The band of the symmetric Hf-Cl stretch of Cl bonded to Hf (one mode per cell) at the reacting site after the step Si-H* + HfCl4 → Si-HfCl3* + HCl on H/Si(110) at 1 ML coverage (one H atop each surface Si) (1.3 nm² cell) was studied in rev-vdW-DF2 (remark: not checked against measurements; the product may have lower forms), where its infrared intensity I⊥ (per cell, field perpendicular to the surface plane) equals 12 km/mol. The band of the C-H stretch of CH3 bonded to N (mixed with the antisymmetric C-H stretch of CH3 bonded to N; the 2nd highest in wavenumber of 3 such; 3 modes per cell) at the reacting site after the step N-H* + Hf(NMe2)4 → N-Hf(NMe2)3* + HNMe2 on β-Si3N4(0001) with 6.0 NH2 and 6.0 NH per nm² (1.5 nm² cell) was studied in PBEsol (remark: not checked against measurements; the product may have lower forms; rough, from few k-points), where its per-cell infrared absorption intensity summed over x and y in the surface plane equals 93 km/mol. The band of the rock of NH2 bonded to Hf and N (mixed with the twist of NH2 bonded to Hf and N; one mode per cell) at the reacting site after the step O-HfCl3* + N2H4 → O-HfCl2(NHNH2)* + HCl (earlier: HfCl4 binds at O-H and loses Cl as HCl) on hydroxylated (101) face of α-cristobalite SiO2 with 4.9 OH nm⁻² present as single silanols (1.6 nm² cell) was studied in PBEsol (remark: not checked against measurements; the product may have lower forms; rough, from few k-points), where its per-cell infrared absorption intensity summed over x and y in the surface plane equals 75 km/mol. The band of the bend of OH bonded to two Hf (the higher in wavenumber of 2 such; one mode per cell) at the reacting site before the step OH* + aniline → NHPh* + H2O on hydroxyl-terminated monoclinic HfO2(-111) with 2.3 terminal and 2.3 bridged OH per nm² (1.3 nm² cell) was studied in rev-vdW-DF2 (remark: not checked against measurements), where its infrared intensity I⊥ (per cell, field perpendicular to the surface plane) equals 0.2 km/mol. The band of the bend of OH bonded to two Al (mixed with the bend of OH bonded to two Al and Hf; the lower in wavenumber of 2 such; one mode per cell) at the reacting site after the step O-H* + HfCl4 → O-HfCl3* + HCl on hydroxyl-covered (0001) face of alpha-Al2O3 with 15.3 bridged OH groups/nm² (1.4 nm² cell) was studied in r2SCAN+rVV10 (remark: not checked against measurements; the product may have lower forms), where its infrared intensity I⊥ (per cell, field perpendicular to the surface plane) equals 19 km/mol. Within r2SCAN+rVV10, the band of the bend of OH bonded to Si (mixed with the rock of NH2 bonded to Si; the 3rd highest in wavenumber of 3 such; one mode per cell) on amorphous Si2N2O with 1.7 NH2, 3.4 OH and 3.4 NH per nm² (1.2 nm² cell) (remark: not checked against measurements; one small patch, and a learned potential made the glass) is found to have an infrared intensity I⊥ (per cell, field perpendicular to the surface plane) of 13 km/mol. Within PBEsol, the band of the bend of GeH bonded to three Ge (10 modes per cell) at the reacting site before the step Ge-H* + Hf(NEtMe)4 → Ge-Hf(NEtMe)3* + HNEtMe on Ge(100)-(2×1), with one H on each dimer atom (1.3 nm² cell) (remark: not checked against measurements) is found to have an infrared intensity I⊥ (per cell, field perpendicular to the surface plane) of 0.9 km/mol. The band of the O-H stretch of hydrogen-bonded OH2 bonded to Al (the 6th highest in wavenumber of 6 such; one mode per cell) on AlN(0001), with OH on three in four of the top Al atoms and H2O on the rest (1.0 nm² cell) was studied in PBEsol (remark: not checked against measurements; the slab has an unscreened polarization field; rough, from few k-points), where its per-cell infrared absorption intensity summed over x and y in the surface plane equals 3000 km/mol.